{"compound": "Bi at the coincidence-site interface joining Mo(001) to TiN(001)", "system": "optimal segregation site, A = 0.79 nm² per solute, coincidence lattice of 8:9 surface meshes, azimuthal rotation 45°, TiN strained by -0.7% and -0.7%", "method": "DFT (r2SCAN)", "remark": "an idealized interface, with no sites tried inside the TiN", "shortest Bi-Ti distance from the solute [Å]": 2.77, "shortest Bi-Mo distance from the solute [Å]": 2.85, "shortest Bi-N distance from the solute [Å]": 3.33, "Bader charge of the Bi solute [e]": -0.45, "Voronoi volume of the Bi solute [Å³]": 19.8}